Computed values

The reaction [C4H10O3P]* + Mo(CO)6 → [C4H10O3P]Mo(CO)5* + CO at a full inhibitor layer of butylphosphonic acid (bound by BuPO3H2 + OH* → PC4H10O3* + H2O; 3.4 per nm²) on amorphous SiO2 with 4.1×10¹⁴ OH/cm² (1.45 nm² supercell) was studied in rev-vdW-DF2//r2SCAN+rVV10 (remark: not checked against measurements; one patch of a glass that a learned potential made; the separated products may be too high; the slab has a lower form), where its E(separated products) − E(separated reactants) equals 0.67 eV.
The reaction MoCl5 → MoCl4* + Cl* on bare Pt(111) (1.07 nm² cell) was studied in RPBE//r2SCAN+rVV10 (remark: not checked against measurements; its electronic state is in doubt), where its energy of the adsorbed products relative to the separated reactants equals -0.41 eV.
Within RPBE//r2SCAN+rVV10, the reaction Cl* + H* → HCl(g) (recombinative desorption) at two bonded surface atoms (Si-Cl and Ge-H) on otherwise H-passivated Si(110) surface (1.25 nm² surface cell) (remark: not checked against measurements) is found to have an energy change of reaction, final state = separated products of 1.93 eV, an energy of reaction to the adsorbed products (desorption not included) of 2.06 eV and a desorption energy E_des (gaseous product) of -0.13 eV.
Within rev-vdW-DF2, H transfer to the surface, SiHOC(CH3)(CHC(CH3)(O))* → SiOC(CH3)(CHC(CH3)(O))* + H*, on Mo(110) (remark: not checked against measurements) is found to have a surface reaction energy ΔE, each adsorbate in its own cell of -0.14 eV.